First-principles data

formula, space group, case, functional, remark, result
an O vacancy holding one H in amorphous In-Ga-Zn oxide (In:Ga:Zn = 1:3:2), -, "charge 0, with H bonded to Ga at 1.69 Å, Ga at 1.73 Å, and 2.63 Å from the nearest O", r²SCAN, a learned potential made the glass, Bader charge of H -0.49 e
low-density non-crystalline SiO2, -, "reaction Si-O + H2O → Si-OH + H-O of one molecule with one Si-O bond, single typical site: bond length 1.63 Å, Si under attack with 4 O neighbors, departing O with 2 Si neighbors and a bond angle of 127°", r2SCAN+rVV10, not checked against measurements; the glass is a bond-switching model, energy of the molecule beside the bond before it reacts (relative to the free gas and the empty glass) -0.48 eV
amorphous InGaZnO4, -, "Ga atom (bonded to 4 O; 3.37 Å from the defect) at an O vacancy holding one H (charge +1; as H on metal; the missing O was bonded to 1 In, 2 Ga and 1 Zn; nearest metals Zn at 2.0 Å, Ga at 2.2 Å, In at 2.3 Å, Zn at 3.3 Å and Ga at 3.4 Å)", LAK on r2SCAN geometries, such values missed their lab check; a learned potential made the glass; includes a lasting rearrangement of the glass, quadrupole coupling C_Q of ⁷¹Ga 21.9 MHz
cubic SrTiO3, Pm-3m, C on O's site, DD-RSH-CAM, -, "distance from the C atom to its nearest neighbour, O (charge +4) 1.26 Å; displacement of the C atom from the lattice site (charge +4) 1.04 Å; distance from the C atom to its nearest neighbour, Ti (charge -2) 1.87 Å; displacement of the C atom from the lattice site (charge -2) 0.12 Å"
"polar orthorhombic (Pca2_1) Hf0.5Zr0.5O2, Y on 12.5% of cation sites, Ge on 6.25% of cation sites, compensating O vacancies on 3.12% of O sites", -, "fully relaxed (zero stress), one Hf13Zr13Y4Ge2O62 SQS realization, single ferroelectric domain, Voigt axes 1 ∥ long lattice vector and 3 ∥ P counted from fluorite", r2SCAN+rVV10, not checked against measurements; functionals disagree widely, piezoelectric constant e33 -1.11 C/m²
antipolar Pbca phase of Hf0.5Zr0.5O2 with Ga substituted on 6.25% of the cation sites and 1.56% of the O sites vacant for charge compensation, -, "εxx = εyy = -2% referred to the polar phase's (001) plane, this phase's own lowest-energy orientation, one SQS realization, Hf15Zr15Ga2O63", r²SCAN, not checked against measurements, shortest edge of the pseudocubic cell 4.937 Å; middle edge of the pseudocubic cell 5.158 Å; longest edge of the pseudocubic cell 5.238 Å
m-hafnium dioxide, -, "oxygen vacancy paired with a titanium dopant on a hafnium site (VO–TiHf), charge -2, spin 1, on the O site with 4 Hf at a mean 2.20 Å, about C1 symmetry, nucleus: Hf with 7 O at 2.07 to 2.26 Å, 3.39 Å from the atom with the most spin", DD-PBE0 on HSE06 geometries, hardly checked against measurements for such a metal; the isotropic part lacks core polarization, isotropic ¹⁷⁷Hf hyperfine coupling a 3.79 MHz; axial ¹⁷⁷Hf hyperfine coupling b (A∥ = a + 2b) -0.12 MHz
"ZrO2 in the tetragonal P42/nmc structure with Sr replacing 3.12% of the cations, charge-balanced by vacancies on 1.56% of the O sites", -, "εxx = εyy = -3% referred to the polar phase's (111) plane, this phase's own lowest-energy orientation, one SQS realization, Zr31SrO63", r2SCAN+rVV10, "the tetragonal cell is distorted, and is tetragonal only on average", density 5.914 g/cm³; effective polar phonon frequency 188 cm-1
alpha-trisilicon tetranitride, -, "boron dopant on a nitrogen site (BN), site 2a, first coordination shell 3 × Si, average site–Si distance 1.73 Å", DD-RSH-CAM, -, zero phonon line (hole capture at charge -1) 4.67 eV; relaxation energy (hole capture at charge -1) 1.29 eV; mean phonon energy (hole capture at charge -1) 69 meV; lower bound on the Huang Rhys factor (hole capture at charge -1) 18.7; classical barrier to nonradiative capture (hole capture at charge -1) 2.20 eV; emission peak if radiative (hole capture at charge -1) 3.37 eV
adsorbate-free Ru (0001) facet, -, "C atom (bonded to O and W; one of 3 alike) of intact adsorbed W(CO)6, adsorption density 0.99 nm⁻²", r2SCAN on r2SCAN+rVV10 geometries, "at best metastable, as a reacted form is lower", "Bader charge of C (ground state) 0.87 e; Bader charge of C (with the core hole, counting its charge) 0.19 e; adsorbate's gain of Bader electrons with the core hole (which overstates the charge transfer) 0.93; range of the initial-state C 1s shifts over the like atoms (highest less lowest) 0.17 eV"
wurtzite AlN with Dy on 4.17% of the cation sites, -, "stress-free, one quasi-random Al46Dy2N48 cell", r²SCAN, the same calculation in r2SCAN+rVV10 missed its lab check, electromechanical coupling kt² 7.0 %
MoF2(a) → MoF(a) + F(a) on the Mo(110) surface with a preadsorbed nitrogen density of 8.0 atoms/nm², -, supercell area of 1.12 nm², harmonic transition-state theory on optB88-vdW//rev-vdW-DF2, "the same calculation in rev-vdW-DF2 missed its lab check on clean surfaces' barriers; the surface itself rearranges; only an estimate, as no saddle converged", "log10 of the forward rate constant in s⁻¹ (200 °C) 9.8; log10 of the forward rate constant in s⁻¹ (300 °C) 10.3; log10 of the forward rate constant in s⁻¹ (400 °C) 10.7; log10 of the backward rate constant in s⁻¹ (300 °C, per site at unit coverages) 12.8"
"CF2 adsorbed on Si(100)-(2×1), with one H on each dimer atom", -, "coverage 0.85 per nm², intact", ωB97M-V//r2SCAN+rVV10, "not checked against measurements; at best metastable, as a reacted form is lower in r2SCAN+rVV10", adsorption energy (negative if bound) -0.22 eV
the Σ3 (441)/(225)[1-10] asymmetric tilt grain boundary in rock-salt TiN, -, -, r2SCAN + Landauer transport, this method missed its lab check on pure metals' clean boundaries; may not be converged, specific resistance 1.11 fΩ m²; mean electron reflection probability (incident from the (441) grain) 58.8 %; mean electron reflection probability (incident from the (225) grain) 58.1 %; Landauer conductance per area 0.5270 ×10¹⁵ S/m²
aluminium nitride (AlN), -, palladium at an interstitial site (Pd_i), HSE, a lower state may be missing; this method missed its lab check on levels, emission width at 300 K (electron capture at charge +1) 0.65 eV
wolfram (W), -, magnesium at a substitutional site (MgW), GGA-PBEsol, this method missed its lab check, change in formation energy at a hydrostatic volume change of -1.5% 5 meV; change in formation energy at a hydrostatic volume change of +1.5% -15 meV; change in formation energy at -2% biaxial strain in the (110) plane -17 meV; change in formation energy at +2% biaxial strain in the (110) plane -48 meV; change in formation energy at -1% strain under uniaxial stress along [100] -3 meV; change in formation energy at +1% strain under uniaxial stress along [100] -9 meV
Cl-doped Σ13 (431)[-111] symmetric tilt GB in fcc Cu, -, "substitutional at Cu site, 3.07 solute atoms/nm²", r²SCAN, -, "shortest Cl-Cu distance 2.29 Å; Bader charge of the Cl solute -0.62 e; expansion normal to the boundary, relative to the clean one 0.23 Å"
amorphous In-Ga-O with In:Ga = 1:1, -, "O atom (bonded to 2 In and 1 Ga; 3.11 Å from the defect) at an O vacancy holding one H (charge -1; as H on metal; the missing O was bonded to 2 In and 1 Ga; nearest metals Ga at 1.7 Å, In at 2.3 Å, In at 2.4 Å, Ga at 3.1 Å and In at 3.2 Å)", r²SCAN, "such values missed their lab check; a learned potential made the glass; metals trap two of the electrons, and in HSE06 such forms are almost never as stable as charge +1", quadrupole coupling C_Q of ¹⁷O 5.16 MHz; field-gradient asymmetry η 0.39
ruthenium monoaluminide (RuAl), "Pm-3m, cubic", "freestanding [111]-oriented nanowire, 1.56 nm in diameter,, 74 atoms per unit cell, composition Al37Ru37", r²SCAN, "magnetic here, unlike the bulk, perhaps spuriously; functionals differ widely on its moments", largest atomic magnetic moment 0.83 μB; lowest atomic magnetic moment (negative if opposed to the largest) -0.10 μB; net sum of the atomic magnetic moments (per 74-atom cell) 9.99 μB
copper dialuminide (CuAl2), "I4/mcm, tetragonal", "free-standing (101) nanofilm (thickness 0.37 nm), 6 atomic planes, Al termination top and bottom, bulk-truncated d12(Al–Cu) = 0.34 Å, 300 K, I ∥ [010]", PBEsol on rescaled r2SCAN geometries, not checked against measurements, ballistic conductance per width 4.16 G₀/nm; ballistic conductance per cross-sectional area 0.858 ×10¹⁵ S/m²; ratio to the bulk's ballistic conductance per area 0.899; ratio to the bulk's conductivity (at the same constant relaxation time) 0.589
gaseous Ni(OAc), -, name: (acetato)nickel, CCSD(T)//ωB97X-D3(BJ), not checked against measurements, vertical ionization energy 8.29 eV; adiabatic ionization energy 8.07 eV; vertical electron affinity 0.64 eV
θ-aluminium oxide, "C2/m, monoclinic", "oxygen divacancy (VO–VO), most favourable atomic arrangement for each defect charge", r²SCAN, not checked against measurements, "relaxation volume (charge -1, Fermi level at the valence band top) -1.3 Å³; relaxation volume (charge -1, Fermi level at the conduction band bottom) -8.4 Å³"
Ga7Rb, "R-3m, rhombohedral", r2SCAN-relaxed structure, GGA-PBEsol, -, mean Fermi velocity 6.34 ×10⁵ m/s
carborundum (SiC), "P63mc, hexagonal", "4H, (11-22)[11-2-3] shear, all other stress components relaxed", r²SCAN, -, strain normal to the plane (at 1.4% shear strain) -0.1 %; strain normal to the plane (at 3.5% shear strain) -0.2 %; strain normal to the plane (at 7% shear strain) -0.4 %; strain normal to the plane (at 10.5% shear strain) -0.5 %; strain normal to the plane (at 14% shear strain) -0.4 %; strain normal to the plane (at 17.5% shear strain) -0.3 %